Simulation summary

ZrTaGaC (P6_3mc, hexagonal) | PET-OMat-S (machine-learned potential) | relative energy vs. the P-3m1 ordering with 0% heteroatomic pairs: -30.65 meV atom⁻¹
KVSe2O8 (C2/m) | SCAN | total magnetic moment per atom: 0.17 μB per atom
BaCdH4F8 (F222, orthorhombic) | HSE (remark: doubtful) | directional harmonic mean hole mass ⟨1/mh*⟩⁻¹: 4.857 m_0
ZrCo6Ge4Si2 (P-6m2), +2% biaxial strain in the (0001) plane | SCAN | density of states within about 0.4 eV of the Fermi energy: 0.525 states/eV per atom